DFT results

tetragonal ordered Cd0.25Zn0.75Te (space group P-4m2, No. 115) was studied in HSE12, where its calculated smallest valence-to-conduction band gap at the same k-point equals 2.455 eV.

Within hybrid DFT (HSE06), hexagonal Mn2Ge (space group P63/mmc, No. 194) (spin-unpolarized) is found to have an electronic DOS in a window of about ±0.4 eV centered on the Fermi energy of 1.244 states/eV per atom.

Within DFT (r2SCAN), hexagonal Zr2NiSi3 (space group P63/mmc, No. 194) is found to have a formation enthalpy of -0.7 eV per atom.

Within DFT-PBEsol, AuAlSnSe4 (space group C2) (I-4 order) is found to have a strong-absorption onset (α = 10 μm⁻¹) of 1.269 eV, a reflectivity R(λ = 589 nm) of 28.93 %, a RI at 589 nm of 3.226, a k (589 nm) of 0.544, a RI at 193 nm of 1.890 and a k (193 nm) of 1.981.

Within BEEF-vdW, SrTiP2O8 (space group P-3m1) is found to have a calculated smallest valence-to-conduction band gap at the same k-point of 2.272 eV.

Within hybrid DFT (HSE06), orthorhombic BeHg2SSe2 (space group Imm2, No. 44) is found to have a calculated smallest valence-to-conduction band gap at the same k-point of 0.808 eV.

Within DFT (r2SCAN), rhombohedral Fe3Ni5 (space group R-3m, No. 166) (at 5 GPa) is found to have an electronic DOS in a window of about ±0.2 eV centered on the Fermi energy of 0.795 states/eV per atom, a spin polarization near the Fermi level of -65.49 % and a largest atomic spin magnetic moment of 2.885 μ_B.

Within DFT (r2SCAN), orthorhombic Co6CdCu2Si3 (space group Cmmm, No. 65) (remark: without LO-TO splitting) is found to have a highest-frequency Γ mode without LO–TO splitting of 425 cm^-1.